First-principles data

C11b Cr2Al [I4/mmm], Zr substituting for Al, 1 in 9 by PBEsol+SOC => electronic density of states near the Fermi level (within about 0.4 eV) 0.794 states/eV per atom
Pb2HgSnTe4 [P2/m] by hybrid DFT (HSE06) => electronic density of states near the Fermi level (within about 0.4 eV) 0.205 states/eV per atom
Ta3AsP2 [P-6m2], Bi dopant on a P site, 1 in every 8 substituted by revTPSS => electronic density of states near the Fermi level (within about 0.4 eV) 0.215 states/eV per atom
SrAg4Zn [P-6m2] by r2SCAN+SOC => electronic density of states near the Fermi level (within about 0.4 eV) 0.359 states/eV per atom
HfIn2 [P4/mmm], Ge dopant on an In site, 1 in every 16 substituted by DFT (PBEsol) => electronic density of states near the Fermi level (within about 0.4 eV) 0.662 states/eV per atom
PdTe2 [P-3m1] by MS-PBEl => electronic density of states near the Fermi level (within about 0.4 eV) 0.448 states/eV per atom
Mg4Co [I4/m], Li substituting for Mg, 1 in 20 by AM05 => electronic density of states near the Fermi level (within about 0.4 eV) 0.644 states/eV per atom
HfMnIr2 [Pmmm], neutral Ir-on-Mn antisite defect, cell size N_atoms = 32 by DFT (PBEsol) => electronic density of states near the Fermi level (within about 0.4 eV) 0.540 states/eV per atom, spin polarization around the Fermi energy -1.26 %, net μ_spin per cell 3.448 Bohr magnetons, maximum local spin moment 3.317 Bohr magnetons
CaLaAgSi3 [Fmmm], Ge dopant on a Si site (site 1 of 2), 1 in every 12 substituted by optB88-vdW => electronic density of states near the Fermi level (within about 0.4 eV) 0.353 states/eV per atom
TaCo4Al3 [I4/mmm] by DFT (PBEsol) => electronic density of states near the Fermi level (within about 0.4 eV) 0.487 states/eV per atom, spin polarization around the Fermi energy 27.84 %, maximum local spin moment 0.599 Bohr magnetons
Pt3Ni2CuAl6 [Cmmm] by DFT (PBEsol) => electronic density of states near the Fermi level (within about 0.4 eV) 0.354 states/eV per atom
IrCoSi [P4/nmm], Ag substituting for Ir, 1 in 8 by rVV10 => electronic density of states near the Fermi level (within about 0.4 eV) 1.023 states/eV per atom
La2Ir3PdAl4 [P-4m2], neutral Pd-on-La antisite defect, cell size N_atoms = 40 by rev-vdW-DF2 => electronic density of states near the Fermi level (within about 0.4 eV) 0.555 states/eV per atom
SrAu6Ga2 [C2/m] by DFT (PBEsol) => electronic density of states near the Fermi level (within about 0.4 eV) 0.344 states/eV per atom
Fe2Co2Al7 [C2/m], Pt dopant on a Fe site, 1 in every 6 substituted by DFT (r2SCAN) => electronic density of states near the Fermi level (within about 0.4 eV) 0.384 states/eV per atom, spin polarization around the Fermi energy -23.08 %, net μ_spin per cell 11.39 Bohr magnetons, maximum local spin moment 1.925 Bohr magnetons
PrPd2Si2 [I4/mmm] by DFT (r2SCAN) (remark: not the ground state) => electronic density of states near the Fermi level (within about 0.4 eV) 1.165 states/eV per atom, spin polarization around the Fermi energy 50.13 %, maximum local spin moment 2.010 Bohr magnetons
TaWMo3N5 [P3m1], Mn dopant on a W site, 1 in every 4 substituted by DFT (PBEsol) => electronic density of states near the Fermi level (within about 0.4 eV) 0.474 states/eV per atom, spin polarization around the Fermi energy 3.33 %, maximum local spin moment 2.957 Bohr magnetons
BaPdZn2 [R3m] by DFT (LDA) => electronic density of states near the Fermi level (within about 0.4 eV) 0.514 states/eV per atom
Ba8AuAg3 [R-3m], neutral missing Ba atom (next to 2 Ag and 1 Au), cell size N_atoms = 24 by TASK => electronic density of states near the Fermi level (within about 0.4 eV) 0.895 states/eV per atom
TaNb7AsP7 [P2] by rev-vdW-DF2 => electronic density of states near the Fermi level (within about 0.4 eV) 0.279 states/eV per atom
TaCu2Zn3 [P4/mmm], neutral missing Zn atom (14-fold site), cell size N_atoms = 24 by GAM => electronic density of states near the Fermi level (within about 0.4 eV) 0.411 states/eV per atom
CoNi4Si10 [C2/m] by hybrid DFT (HSE06) => electronic density of states near the Fermi level (within about 0.4 eV) 0.166 states/eV per atom
Ta2WMo2Si3 [C2/c] by optB88-vdW => electronic density of states near the Fermi level (within about 0.4 eV) 0.505 states/eV per atom
NbRu2RhAl2 [P4mm] by DFT (r2SCAN) => electronic density of states near the Fermi level (within about 0.4 eV) 0.453 states/eV per atom